Benchmark for MgF2 (Pa-3)

Bulk modulus
- calculated, PBEsol: 111.8 GPa
- calculated, r2SCAN: 116 GPa
- calculated, PET-OMAD-S (machine-learned potential): 105.4 GPa
- calculated, r2SCAN+rVV10: 119 GPa
- expt.: 123 GPa (PdF2 type)